{"compound": "cubic barium vanadium sulfide (BaVS3)", "space_group": "Pm-3m", "method": "rev-vdW-DF2", "remark": "doubtful", "largest atomic spin magnetic moment [Bohr magnetons]": 0.278}
{"compound": "tetragonal CoPt2Nb", "space_group": "P4/mmm", "method": "DFT-r2SCAN", "remark": "without LO-TO splitting", "top zone-centre optical mode [cm^-1]": 191}
{"compound": "tetragonal SnMnNa2S4", "space_group": "I-4", "method": "vdW-DF-cx", "remark": "doubtful: it includes the strain energy of another functional's geometry", "formation enthalpy [eV per atom]": -0.91}
{"compound": "rhombohedral In5BAlP7", "space_group": "R3m", "method": "DFT-r2SCAN", "ρ [g/cm3]": 4.274, "mean NN distance [Å]": 2.389, "lattice constant a [Å]": 4.014, "cell length c [Å]": 69.24, "B-site bond length averaged over the 4 nearest neighbours [Å]": 2.279}
{"compound": "CaLaIrCo", "space_group": "Amm2", "method": "DFT-r2SCAN", "net magnetic moment μ [μB/atom]": 0.27}
{"compound": "MgZnS2", "space_group": "Pmc21", "system": "-3.6% uniaxial strain along [010], other dimensions held", "method": "DFT-PBEsol", "CBM effective mass [m0]": 0.22}
{"compound": "monoclinic Mo8Nb2Ta", "space_group": "C2/m", "system": "+2% biaxial strain in the (001) plane", "method": "vdW-DF3-opt2", "computed band-gap energy [eV]": 0.00}
{"compound": "monoclinic CoRu4WMo2", "space_group": "C2/m", "system": "at 5 GPa", "method": "DFT-r2SCAN", "volume [A^3/atom]": 13.8}
{"compound": "monoclinic Al2Ga4N5P", "space_group": "Cm", "system": "at 4 GPa", "method": "DFT-PBEsol", "R(589 nm) [%]": 22.31, "refractive index n (λ = 589 nm)": 2.784, "optical constant k at λ = 589 nm": 0.129, "refractive index n (λ = 193 nm)": 2.752, "optical constant k at λ = 193 nm": 1.923}
{"compound": "tetragonal Ga6AuCa", "space_group": "P4/mmm", "system": "+1.5% biaxial strain in the (001) plane", "method": "DFT-r2SCAN", "(001) out-of-plane strain [%]": -1.794}
{"compound": "monoclinic Ga3Co7", "space_group": "C2/m", "method": "DFT-PBEsol", "remark": "without LO-TO splitting", "top zone-centre optical mode [cm^-1]": 288}
{"compound": "rhombohedral SnHgSeTe", "space_group": "R3m", "method": "vdW-DF3-opt2", "electronic DOS in a window of about ±0.2 eV centered on the Fermi energy [states/eV per atom]": 0.415, "mean Fermi speed [10⁵ m/s]": 7.560}
{"compound": "cubic vanadium monosulfide (VS)", "space_group": "Fm-3m", "method": "DFT-HSE06", "remark": "not the ground state", "computed band-gap energy [eV]": 1.39}
{"compound": "Ba2CaSe3", "space_group": "P-3m1", "method": "SevenNet-0+D3(BJ) (machine-learned potential)", "formation enthalpy [eV per atom]": -2.10}
{"compound": "trigonal CrSnInCl6", "space_group": "P3", "system": "+4.5% shear strain between [1-100] and [11-20]", "method": "r²SCAN+rVV10", "reciprocal of the direction-averaged inverse hole effective mass [m0]": 1.856, "largest atomic spin magnetic moment [Bohr magnetons]": 2.767, "E_strain [meV per atom]": 2.416, "stress in shear [GPa]": 0.701}
{"compound": "trigonal Ni2CoNb3Si3", "space_group": "P3m1", "method": "WC", "remark": "doubtful: the average over energy may be far from the value at the Fermi level itself, and can even change the other way", "electronic DOS in a window of about ±0.2 eV centered on the Fermi energy [states/eV per atom]": 0.507}